DFT results

An O atom (bonded to 3 In and 1 Zn; 2.89 Å from the defect) at interstitial H (charge +1; as a hydroxyl; nearest metals Zn at 2.5 Å, Zn at 2.7 Å, Ga at 2.8 Å, In at 2.8 Å and In at 2.9 Å) in amorphous In-Ga-Zn-O (In:Ga:Zn = 2:2:1) was studied in DFT (r2SCAN) (remark: not checked against measurements; a learned potential made the glass; without the cell's charged background, about 0.2 eV higher per unit of positive charge; with the core hole its sign may differ), where its initial-state O 1s binding-energy shift (relative to its element's mean in the defect-free film) equals 0.40 eV and its initial-state O 1s binding-energy shift (relative to the same atom without the defect) equals 0.07 eV.
An O atom (bonded to 3 In and 1 Ga; 3.58 Å from the defect) at an O vacancy (charge 0; the missing O was bonded to 1 In and 3 Zn; nearest metals Zn at 1.6 Å, In at 1.7 Å, Zn at 1.8 Å, Zn at 2.8 Å and Zn at 3.3 Å) in amorphous InGaZnO4 was studied in DFT (r2SCAN) (remark: not checked against measurements; a learned potential made the glass; includes a lasting rearrangement of the glass; with the core hole its sign may differ), where its initial-state O 1s binding-energy shift (relative to its element's mean in the defect-free film) equals -0.23 eV and its initial-state O 1s binding-energy shift (relative to the same atom without the defect) equals -0.22 eV.
An O atom (bonded to 2 Ga and 1 Zn; to 1 In, 2 Ga and 1 Zn without the defect; 3.20 Å from the defect) at an O vacancy (charge 0; the missing O was bonded to 3 In and 1 Zn; nearest metals Zn at 1.8 Å, In at 2.1 Å, In at 2.6 Å, In at 2.7 Å and Ga at 3.1 Å) in amorphous In-Ga-Zn oxide (In:Ga:Zn = 4:2:3) was studied in DFT (r2SCAN) (remark: not checked against measurements; a learned potential made the glass; with the core hole its sign may differ), where its initial-state O 1s binding-energy shift (relative to its element's mean in the defect-free film) equals -0.43 eV and its initial-state O 1s binding-energy shift (relative to the same atom without the defect) equals -0.28 eV.
An O atom (bonded to 2 In and 1 Zn; 2.84 Å from the defect) at an O vacancy (charge +2; the missing O was bonded to 2 In and 2 Zn; nearest metals Zn at 1.9 Å, In at 2.2 Å, In at 2.3 Å, Zn at 2.6 Å and Ga at 3.2 Å) in amorphous In-Ga-Zn-O (In:Ga:Zn = 5:1:6) was studied in DFT (r2SCAN) (remark: not checked against measurements; a learned potential made the glass; without the cell's charged background, about 0.2 eV higher per unit of positive charge; with the core hole its sign may differ), where its initial-state O 1s binding-energy shift (relative to its element's mean in the defect-free film) equals -0.15 eV and its initial-state O 1s binding-energy shift (relative to the same atom without the defect) equals 0.23 eV.
Within DFT (r2SCAN), an O atom (bonded to 2 In and 1 Zn; 3.11 Å from the defect) at interstitial H (charge -1; as H on metal; nearest metals In at 1.9 Å, In at 2.0 Å, In at 2.7 Å, Zn at 2.9 Å and In at 3.2 Å) in amorphous In-Ga-Zn oxide (In:Ga:Zn = 3:1:1) (remark: not checked against measurements; a learned potential made the glass; usually not the lowest form at this charge; includes a lasting rearrangement of the glass; without the cell's charged background, about 0.2 eV higher per unit of positive charge; with the core hole its sign may differ) is found to have an initial-state O 1s binding-energy shift (relative to its element's mean in the defect-free film) of -0.84 eV and an initial-state O 1s binding-energy shift (relative to the same atom without the defect) of -0.23 eV.
An O atom (bonded to 3 Ga; 3.85 Å from the defect) at interstitial H (charge +1; as a hydroxyl; nearest metals Ga at 2.5 Å, In at 2.6 Å, Zn at 2.7 Å, Ga at 2.9 Å and Ga at 3.3 Å) in amorphous In-Ga-Zn oxide (In:Ga:Zn = 1:3:2) was studied in DFT (r2SCAN) (remark: not checked against measurements; a learned potential made the glass; without the cell's charged background, about 0.2 eV higher per unit of positive charge; with the core hole its sign may differ), where its initial-state O 1s binding-energy shift (relative to its element's mean in the defect-free film) equals 0.32 eV and its initial-state O 1s binding-energy shift (relative to the same atom without the defect) equals -0.01 eV.
Within DFT (r2SCAN), an O atom (bonded to 3 Ga; 3.13 Å from the defect) at an O vacancy (charge 0; the missing O was bonded to 3 Ga; nearest metals Ga at 1.5 Å, Ga at 1.6 Å, Ga at 2.5 Å, Ga at 3.3 Å and Ga at 3.3 Å) in amorphous Ga2O3 (remark: not checked against measurements; a learned potential made the glass; with the core hole its sign may differ) is found to have an initial-state O 1s binding-energy shift (relative to its element's mean in the defect-free film) of -0.57 eV and an initial-state O 1s binding-energy shift (relative to the same atom without the defect) of -0.22 eV.
An O atom (bonded to 1 In and 2 Ga; 3.93 Å from the defect) at interstitial H (charge +1; as a hydroxyl; nearest metals Ga at 2.4 Å, Ga at 2.5 Å, In at 2.7 Å, Ga at 2.8 Å and Ga at 3.0 Å) in In-Ga-O in the amorphous phase (In:Ga at. ratio 1:5) was studied in DFT (r2SCAN) (remark: not checked against measurements; a learned potential made the glass; without the cell's charged background, about 0.2 eV higher per unit of positive charge; with the core hole its sign may differ), where its initial-state O 1s binding-energy shift (relative to its element's mean in the defect-free film) equals -0.25 eV and its initial-state O 1s binding-energy shift (relative to the same atom without the defect) equals 0.03 eV.
An O atom (bonded to 4 In; 3.29 Å from the defect) at interstitial H (charge +1; as a hydroxyl; nearest metals Ga at 2.4 Å, In at 2.7 Å, In at 2.7 Å, Ga at 2.9 Å and Ga at 3.1 Å) in amorphous In-Ga-Zn-O (In:Ga:Zn = 4:1:1) was studied in DFT (r2SCAN) (remark: not checked against measurements; a learned potential made the glass; without the cell's charged background, about 0.2 eV higher per unit of positive charge; with the core hole its sign may differ), where its initial-state O 1s binding-energy shift (relative to its element's mean in the defect-free film) equals 0.16 eV and its initial-state O 1s binding-energy shift (relative to the same atom without the defect) equals -0.02 eV.
An O atom (bonded to 3 In; 3.03 Å from the defect) at an O vacancy holding one H (charge -1; as H on metal; the missing O was bonded to 3 In and 1 Zn; nearest metals In at 1.7 Å, In at 2.0 Å, In at 2.3 Å, In at 3.5 Å and In at 3.9 Å) in amorphous In-Ga-Zn-O (In:Ga:Zn = 10:1:1) was studied in DFT (r2SCAN) (remark: not checked against measurements; a learned potential made the glass; it may ionize in a larger cell; metals trap two of the electrons, and in HSE06 such forms are almost never as stable as charge +1; without the cell's charged background, about 0.2 eV higher per unit of positive charge; with the core hole its sign may differ), where its initial-state O 1s binding-energy shift (relative to its element's mean in the defect-free film) equals -0.48 eV and its initial-state O 1s binding-energy shift (relative to the same atom without the defect) equals -0.04 eV.
An O atom (neighbours Ga at 1.98 Å (which has 5 O), In at 2.13 Å (5 O), Ga at 2.14 Å (6 O), In at 2.22 Å (6 O)) in In-Ga-O in the amorphous phase (In:Ga at. ratio 1:2) (melt-quench model no. 2, without defects) was studied in DFT (r2SCAN) (remark: not checked against measurements; a learned potential made the glass), where its initial-state O 1s binding-energy shift (relative to its element's mean in the defect-free film) equals 0.20 eV.
An O atom (bonded to 1 In, 1 Ga and 1 Zn; 2.81 Å from the defect) at an O vacancy holding one H (charge -1; as H on metal; the missing O was bonded to 2 Ga and 1 Zn; nearest metals Ga at 1.8 Å, Zn at 1.9 Å, Ga at 2.7 Å, Ga at 3.1 Å and Ga at 3.4 Å) in amorphous In-Ga-Zn oxide (In:Ga:Zn = 1:1:4) was studied in DFT (r2SCAN) (remark: not checked against measurements; a learned potential made the glass; it may ionize in a larger cell; metals trap two of the electrons, and in HSE06 such forms are almost never as stable as charge +1; without the cell's charged background, about 0.2 eV higher per unit of positive charge; with the core hole its sign may differ), where its initial-state O 1s binding-energy shift (relative to its element's mean in the defect-free film) equals -0.48 eV and its initial-state O 1s binding-energy shift (relative to the same atom without the defect) equals -0.05 eV.
An O atom (bonded to 3 Ga; 2.89 Å from the defect) at an O vacancy holding one H (charge -1; as H on metal; the missing O was bonded to 3 Ga; nearest metals Ga at 1.5 Å, Ga at 1.7 Å, Ga at 1.9 Å, Ga at 3.3 Å and Ga at 3.5 Å) in amorphous Ga-Zn oxide (Ga:Zn = 5:1) was studied in DFT (r2SCAN) (remark: not checked against measurements; a learned potential made the glass; metals trap two of the electrons, and in HSE06 such forms are almost never as stable as charge +1; without the cell's charged background, about 0.2 eV higher per unit of positive charge; with the core hole its sign may differ), where its initial-state O 1s binding-energy shift (relative to its element's mean in the defect-free film) equals 0.03 eV and its initial-state O 1s binding-energy shift (relative to the same atom without the defect) equals -0.18 eV.
An O atom (bonded to 2 In, 1 Ga and 1 Zn; 3.53 Å from the defect) at an O vacancy (charge +2; the missing O was bonded to 4 In; nearest metals In at 2.1 Å, In at 2.4 Å, In at 2.5 Å, In at 2.6 Å and Zn at 3.7 Å) in amorphous In-Ga-Zn-O (In:Ga:Zn = 5:1:3) was studied in DFT (r2SCAN) (remark: not checked against measurements; a learned potential made the glass; without the cell's charged background, about 0.2 eV higher per unit of positive charge; with the core hole its sign may differ), where its initial-state O 1s binding-energy shift (relative to its element's mean in the defect-free film) equals 0.23 eV and its initial-state O 1s binding-energy shift (relative to the same atom without the defect) equals 0.25 eV.
An O atom (bonded to 2 Ga and 1 Zn; to 1 In and 2 Ga without the defect; 3.18 Å from the defect) at an O vacancy holding one H (charge -1; as H on metal; the missing O was bonded to 2 In and 2 Zn; nearest metals In at 2.2 Å, In at 2.2 Å, Zn at 2.5 Å, Zn at 2.9 Å and Zn at 3.0 Å) in amorphous In-Ga-Zn oxide (In:Ga:Zn = 2:1:2) was studied in DFT (r2SCAN) (remark: not checked against measurements; a learned potential made the glass; it may ionize in a larger cell; metals trap two of the electrons, and in HSE06 such forms are almost never as stable as charge +1; includes a lasting rearrangement of the glass; without the cell's charged background, about 0.2 eV higher per unit of positive charge; with the core hole its sign may differ), where its initial-state O 1s binding-energy shift (relative to its element's mean in the defect-free film) equals -0.52 eV and its initial-state O 1s binding-energy shift (relative to the same atom without the defect) equals -0.53 eV.
Within DFT (r2SCAN), an O atom (bonded to 1 Ga and 2 Zn; 3.90 Å from the defect) at interstitial H (charge +1; as a hydroxyl; nearest metals Ga at 2.4 Å, Zn at 2.4 Å, Zn at 2.6 Å, Ga at 3.2 Å and Zn at 3.4 Å) in amorphous In-Ga-Zn-O (In:Ga:Zn = 1:3:6) (remark: not checked against measurements; a learned potential made the glass; without the cell's charged background, about 0.2 eV higher per unit of positive charge; with the core hole its sign may differ) is found to have an initial-state O 1s binding-energy shift (relative to its element's mean in the defect-free film) of -0.43 eV and an initial-state O 1s binding-energy shift (relative to the same atom without the defect) of -0.07 eV.